Simulation summary

When the (20-1) surface plane of Cu3O8Y3 (P21) is calculated with r2SCAN meta-GGA, the ionization potential (IP) is 5.32 eV.
We ran r2SCAN+rVV10 on the (001) surface plane of AuGa5Te8 (P-42m) and found that its ionization potential (IP) is 4.90 eV.